compound  space group  method  heat of formation [eV per atom]
orthorhombic Mn3O2F4  Pmn21, #31  r2SCAN+U  -2.54
tetragonal GaIr2CaSi  P4/nmm, #129  DFT-r2SCAN  -0.90